Formula, Symmetry, System, Method, Result
LiTi2(PO4)3, R-3c, -, r²SCAN, net spin moment 0.00 μB/atom
SrSeF, No. 64, -, HSE06, calculated bandgap 1.52 eV
Ta2Os(112) slab, No. 139, -, r²SCAN, electron work function 3.63 eV
HgBe2F6(100) slab, No. 15, -, "DD-RSH-CAM, with the vacuum from r²SCAN+rVV10", ionisation energy (DD-RSH-CAM) 13.93 eV; EA (DD-RSH-CAM) 4.65 eV
LiGaSnS4, I-4, (100) surface, r²SCAN+rVV10, ionisation energy I at the semilocal level 7.13 eV; electron affinity (semilocal DFT) 4.38 eV
Be-doped (10^19.62 cm⁻³) GaSb alloyed with 46% GaAs and grown at 700 °C with an anion share of 0.59, -, -, our DFT code (r²SCAN), log₁₀ solid solubility (cm⁻³) 20.54; dopant supersaturation -0.475 eV
LaNiSb(10-12) slab, No. 194, NSP calculation, r²SCAN+rVV10, surface energy γ 1.06 J m⁻²
NbRh, No. 123, -, GGA-PBE, net spin moment 0.00 μB/atom
fourfold-coordinated vacancy adjacent to Ti and Sc in HfO2 at Δμ(O) = −2 eV, -, -, "Our DFT code (r²SCAN, Freysoldt)", thermal ionisation energy of the first trapped electron 1.74 eV; effective U 0.482 eV
Ce center in the {Ca8Y4}[Hf8](Al12)O48 lattice, -, -, VASP (LDA), lattice parameter a of the host crystal 12.299 angstrom; hν_em 2.804 eV; phonon broadening at 300 K 221 meV
B6P, R-3m, -, r²SCAN+rVV10, V/N 8.7 Å³ per atom
CdUO4, R-3m, "element: O, temperature: 1200, vacancies: 2", "PET-OMat, by classical dynamics", "log10 partial ionic conductivity of oxygen at 1200 K with 2% of O sites unoccupied (MD with a universal ML force field, value or upper bound) 0.30 S/cm; E_a for O diffusion (2% O-site vacancies, uMLIP-MD) 0.64 eV"
Ba3Lu2O5Se, No. 123, -, GGA-PBEsol, calculated bandgap 2.56 eV
LiNiP, P4/nmm, "(001) surface, no spin", r²SCAN+rVV10, surface energy γ 0.65 J m⁻²
NaPaO3, No. 148, -, r²SCAN+rVV10, V/N 15.3 Å³ per atom
PbTh(PO4)2, No. 119, -, r²SCAN, enthalpy of formation -2.76 eV atom⁻¹